| Crystal | Space group | Case | Method | Remark | Result | lab value |
|---|---|---|---|---|---|---|
| beta-Ta3Ge | - | (110) facet | PBEsol | - | work function φ 3.85 eV | - |
| Ti3B4C | R-3m | spin-orbit: if heavy | r2SCAN | - | line resistivity at 8 nm linewidth and 300 K (square cross-section, r2SCAN with any spin-orbit coupling correction) 33.9 μΩ cm | - |
| Pb2CdMn2Se3Br4 | C2/m | - | HSEsol | - | cell volume per atom 25.8 Å^3/atom | - |
| CuCd2AlSe4 | I-42m | - | r2SCAN+rVV10 | - | magnetic moment per atom 0.00 Bohr magnetons per atom | - |
| Tl4CdNb2O8 | P-4 | - | r2SCAN with independent particles and HSE06's gap, at 589 nm | - | birefringence at 589 nm (if below the direct band gap) 0.151 | - |
| CaScAsSe | R3m | - | r2SCAN | - | formation energy from the elements -1.85 eV per atom | - |
| Ba2AgScO4 | P4/mmm | - | an optimally tuned hybrid (PBE-based) | - | tuned short-range exact-exchange admixture 24.1 %; quadratic spread of the Wannier function used to tune the functional 2.16 Å² | - |
| SiSF8 | R3 | - | BSE on r2SCAN | - | linear dichroism in S K-edge XAS 2.11 Mb; BSE depth of the lowest-energy S K-edge XAS peak below the CBM 8.4 eV | - |
| MgCu2Si2 | I4/mmm | (103) facet | PBEsol | - | work function φ 4.59 eV | - |
| B6O7N5H11 | P-1 | - | HSE06+D3 | - | calculated min. direct gap 6.26 eV; crystal density 1.73 g cm⁻³; energy above the lowest-energy combination of other phases 75 meV atom⁻¹ | - |
| ZrBr2 | P63/mmc | temperature: 900, bands: hse06, carriers: holes, doping: 19 | phonons at Γ and the response to a field (r2SCAN) | - | static relative permittivity supplied to AMSET 9.4; effective polar optical phonon energy 30 meV | - |
| Ta3C2N | P63/mmc | (10-11) facet | r2SCAN | - | surface energy per unit area 2.69 J m⁻² | - |
| Hf2InC | R-3m | - | r2SCAN | - | incompressibility 137 GPa | - |
| CdTa2O6 | Pnma | - | r2SCAN | - | shear modulus of elasticity 67 GPa; modulus of elasticity 172 GPa | - |
| Sc3Zr2N5 | C2/m | along: 2 0 3 | r2SCAN | - | ideal tensile strength 26.4 GPa; elongation at peak tensile stress 14 % | - |
| Li2BC | R3m | spin-orbit: if heavy | phonons alone in r2SCAN, at 300 K | - | phonon-limited electrical resistivity at room temperature 7.04 μΩ cm; electron mean free path λ at room temperature (r2SCAN, with any SOC correction) 26.1 nm | - |
| YHf3S6 | C2/m | - | r2SCAN+rVV10 | - | incompressibility 75 GPa | - |
| La3Au3Bi3As | R3c | temperature: 900, bands: hse06, carriers: holes, doping: 19 | phonons at Γ and the response to a field (r2SCAN) | - | static relative permittivity supplied to AMSET 35.6; effective polar optical phonon energy 12 meV | - |
| La2W3O12 | P-421m | - | r2SCAN0 | - | calculated min. direct gap 7.09 eV; crystal density 5.26 g cm⁻³; energy above the lowest-energy combination of other phases 25 meV atom⁻¹ | La2W3O12 (C2/c): density 6570 kg/m³ |
| CdMnIn4O8 | F-43m | temperature: 300, grain: 50 | r2SCAN+U | without scattering by spins | phonon thermal conductivity κph in the direction where it is highest, from the Boltzmann equation with r2SCAN+U at room temperature 13.51 W/(m K); average κL at room temperature without isotope scattering (r2SCAN+U, phonon BTE) 13.62 W/(m K); BTE-calculated LTC along the a axis at room temperature using r2SCAN+U 13.51 W/(m K); b-axis lattice thermal conductivity κl at room temperature from Boltzmann transport theory at the r²SCAN+U level 13.51 W/(m K); r²SCAN+U Boltzmann transport lattice thermal conductivity κ_lat along [001] at room temperature 13.51 W/(m K) | - |
| NiCu5Be2 | P4/mmm | - | r2SCAN | the magnetic order is undecided | largest atom-resolved magnetic moment 0.24 μB; net magnetization 0.03 T; absolute DOS spin polarization at EF 1 %; min(E_non-FM) − EFM 0.0 meV per magnetic atom | - |
| Ag2BeSiO4 | C2221 | - | HSE06 | - | density of states effective mass for electrons mde with the HSE06 hybrid functional 0.47 m_e; Nv*K* (electrons, HSE06) 1; HSE06 electron effective mass along the lightest direction 0.37 m_e; HSE06 conduction-band effective mass in the heavy-mass direction 0.55 m_e; assured n-type complexity factor calculated with the HSE06 hybrid functional 1; assured electron density-of-states effective mass (HSE06) 0.47 m_e | - |
| LiSiC2 | I41/a | - | r2SCAN | - | crystal density 1.47 g cm⁻³; cohesive energy 4.91 eV per atom | - |
| Li3Pd4Be16Al | I-42m | - | r2SCAN | - | lowest principal value of ρe-ph at room temperature from r2SCAN with any correction for spin-orbit interaction 14.72 μΩ cm | - |
| CuB2O4 | P42/mnm | - | r2SCAN+U | - | shear modulus of elasticity 83 GPa; modulus of elasticity 221 GPa | - |
| MgGa2GeN4 | I-4 | - | HSE06 | - | calculated bandgap 3.29 eV | - |
| YAl3N4 | Cm | - | HSE06 | - | calculated min. direct gap 4.30 eV; calculated Eg^SOC 3.72 eV | - |
| AgPdAuO4 | Pmc21 | - | r2SCAN | - | shear modulus of elasticity 26 GPa; modulus of elasticity 65 GPa | - |
| Hf2Ta2C2AsP | P-6m2 | - | r2SCAN | - | shear modulus of elasticity 149 GPa; modulus of elasticity 364 GPa | - |
| Na6LaSb3 | Immm | - | HSE06 | - | magnetic moment per atom 0.00 Bohr magnetons per atom | - |
| Ge2N3H | P-3 | - | r2SCAN | - | crystal density 3.60 g cm⁻³; cohesive energy 4.25 eV per atom | - |
| Mg5Al7O16 | P2/m | - | r2SCAN | - | crystal density 3.49 g cm⁻³; energy above the lowest-energy combination of other phases 56 meV atom⁻¹; cohesive energy 5.94 eV per atom; DOS at the Fermi level 0.22 per eV per atom | - |